First-principles data

Ti2TaMoNb2C6 [C2, monoclinic], -1.5% biaxial strain in the (001) plane, other dimensions held by DFT (PBEsol) => lowest optical phonon frequency at Γ (imaginary shown as negative) 122.2 cm^-1
ZrCo2Zn [Fm-3m] by r2SCAN meta-GGA => ΔH_f -0.19 eV atom⁻¹